Simulation summary

Formula & Symmetry & System & Method & Remark & Result \\
\hline
MgBi$_{2}$F$_{12}$ & P-1 & chlorine-for-fluorine substitution (site 4 of 6), sublattice concentration 1/24 & evGW@r2SCAN & - & calculated ε(lowest unoccupied) − ε(highest occupied) 6.178 eV \\
Si2GeSn & P1 & - & DFT-PBEsol & - & calculated ε(lowest unoccupied) − ε(highest occupied) 0.000 eV \\
pyrite-type PdN2 & Pa-3 & Al substituting for Pd, 1 in 16 & DFT-PBEsol & - & calculated ε(lowest unoccupied) − ε(highest occupied) 0.000 eV \\
SnSi$_{4}$ & I-4m2 & gallium-for-silicon substitution (site 5 of 5), sublattice concentration 1/40 & DFT-PBEsol & - & calculated ε(lowest unoccupied) − ε(highest occupied) 0.000 eV \\
SiGe & P-6m2 & tin-for-germanium substitution (site 1 of 3), sublattice concentration 1/24 & DFT-PBEsol & - & calculated ε(lowest unoccupied) − ε(highest occupied) 0.142 eV \\
KNaRu$_{2}$O$_{6}$ & C2/c & cesium-for-potassium substitution, sublattice concentration 1/4 & DFT-PBEsol & not the ground state; doubtful: two programs disagree under PBEsol & calculated ε(lowest unoccupied) − ε(highest occupied) 0.216 eV \\
In$_{2}$Ga$_{2}$Al$_{3}$N$_{7}$ & R3m & silicon-for-aluminum substitution (site 2 of 3), 16.7% Si doping & hybrid DFT (HSE06) & - & calculated ε(lowest unoccupied) − ε(highest occupied) 0.000 eV \\
ZnInPS & R3m & gallium-for-zinc substitution, sublattice concentration 1/7 & r2SCAN50 & - & calculated ε(lowest unoccupied) − ε(highest occupied) 2.499 eV; net spin magnetization integrated over the cell 1 μ_B; highest spin magnetic moment among all atomic sites 0.313 μ_B \\
MgCN2 & R-3m & Co substituting for Mg, 1 in 16 & AM05 & - & calculated ε(lowest unoccupied) − ε(highest occupied) 0.000 eV \\
2H-ScCuO2 & P63/mmc & Ce substituting for Sc, 1 in 8 & HISS & - & calculated ε(lowest unoccupied) − ε(highest occupied) 3.295 eV; net spin magnetization integrated over the cell 1 μ_B; highest spin magnetic moment among all atomic sites 0.922 μ_B \\
In$_{6}$As$_{5}$Sb & P-4m2 & zinc-for-indium substitution (site 3 of 3), 8.33% Zn doping & DFT (LDA) & - & calculated ε(lowest unoccupied) − ε(highest occupied) 0.000 eV \\
MgCd$_{5}$HgTe$_{7}$ & P1 & bismuth-for-tellurium substitution (site 5 of 7), sublattice concentration 1/14 & DFT (LDA) & - & calculated ε(lowest unoccupied) − ε(highest occupied) 0.000 eV \\
Ge2N2O & Cm & Na substituting for Ge, 1 in 12 & DD-PBE0 & - & calculated ε(lowest unoccupied) − ε(highest occupied) 2.281 eV; net spin magnetization integrated over the cell 3 μ_B; highest spin magnetic moment among all atomic sites 0.710 μ_B \\
Hf4O & R-3 & neutral H interstitial, 30-atom cell & DFT-PBEsol & - & calculated ε(lowest unoccupied) − ε(highest occupied) 0.000 eV \\
keatite (SiO$_{2}$) & - & neutral silicon monovacancy (site 2 of 2), 36-atom host supercell & HISS & - & calculated ε(lowest unoccupied) − ε(highest occupied) 4.588 eV; net spin magnetization integrated over the cell 4 μ_B; highest spin magnetic moment among all atomic sites 0.765 μ_B \\
InAl$_{3}$P$_{3}$As & Pmm2 & neutral phosphorus antisite on the indium site, 32-atom host supercell & OFR2 & doubtful: the k-points may have missed a band edge, or a crossing of bands & calculated ε(lowest unoccupied) − ε(highest occupied) 0.229 eV \\
In4GaAs4Sb & Imm2 & - & hybrid DFT (HSE06) & - & calculated ε(lowest unoccupied) − ε(highest occupied) 0.179 eV; calculated width of the largest electronic gap close to E$_{F}$ 0.208 eV \\
Rb$_{2}$AgBr$_{3}$ & Pnma & platinum-for-silver substitution, sublattice concentration 1/8 & RS-DDH & - & calculated ε(lowest unoccupied) − ε(highest occupied) 3.715 eV; net spin magnetization integrated over the cell 1 μ_B; highest spin magnetic moment among all atomic sites 0.744 μ_B \\
Sr$_{2}$SnO$_{4}$ & P4$_{2}$/ncm & germanium-for-oxygen substitution (site 1 of 3), sublattice concentration 1/16 & hybrid DFT (HSE06) & - & calculated ε(lowest unoccupied) − ε(highest occupied) 0.000 eV \\
In$_{2}$S$_{2}$Se & - & antimony-for-selenium substitution in a sheet, 11.1% Sb doping & DFT-PBEsol & - & calculated ε(lowest unoccupied) − ε(highest occupied) 0.000 eV \\
Sc$_{3}$BSn & R-3m & - & hybrid DFT (HSE06) & - & calculated ε(lowest unoccupied) − ε(highest occupied) 0.000 eV \\
Sr$_{2}$CuSi$_{2}$O$_{7}$ & P-42$_{1}$m & lanthanum-for-strontium substitution, sublattice concentration 1/8 & hybrid DFT (HSE06) & - & calculated ε(lowest unoccupied) − ε(highest occupied) 0.097 eV; net spin magnetization integrated over the cell 3 μ_B; highest spin magnetic moment among all atomic sites 0.779 μ_B \\
GeBiSbTe4 & P2 & neutral Sb interstitial, 28-atom cell & hybrid DFT (HSE06) & - & calculated ε(lowest unoccupied) − ε(highest occupied) 0.000 eV \\
Ga6P4AsSb & Pm & neutral P vacancy (site 2 of 4), 24-atom cell & hybrid DFT (HSE06) & - & calculated ε(lowest unoccupied) − ε(highest occupied) 0.000 eV \\
In$_{5}$As$_{2}$Sb$_{3}$ & Cm & - & hybrid DFT (HSE06) & - & calculated ε(lowest unoccupied) − ε(highest occupied) 0.124 eV \\
Ga$_{3}$AlSb$_{4}$ & Amm2 & - & DFT-PBEsol & - & calculated ε(lowest unoccupied) − ε(highest occupied) 0.163 eV \\
Pb$_{7}$SnSe$_{8}$ & P-1 & neutral lead monovacancy (site 3 of 4), 32-atom host supercell & DFT-PBEsol & - & calculated ε(lowest unoccupied) − ε(highest occupied) 0.000 eV \\
CdZnO$_{2}$ & R3m & neutral zinc antisite on the cadmium site (site 2 of 2), 32-atom host supercell & DFT-PBEsol & - & calculated ε(lowest unoccupied) − ε(highest occupied) 0.000 eV \\
InGaO$_{3}$ II & - & cobalt-for-gallium substitution, sublattice concentration 1/8 & DFT-PBEsol & - & calculated ε(lowest unoccupied) − ε(highest occupied) 0.000 eV \\
ScGeSbTe$_{4}$ & P1 & - & DFT-PBEsol & - & calculated ε(lowest unoccupied) − ε(highest occupied) 0.134 eV \\
SbSe & P-3m1 & sulfur-for-selenium substitution (site 3 of 3), sublattice concentration 1/24 & mBEEF & - & calculated ε(lowest unoccupied) − ε(highest occupied) 0.000 eV \\
Rb$_{2}$K$_{2}$OBr$_{2}$ & I4/mmm & neutral oxygen monovacancy, 35-atom host supercell & DFT (r2SCAN) & doubtful & calculated ε(lowest unoccupied) − ε(highest occupied) 0.153 eV \\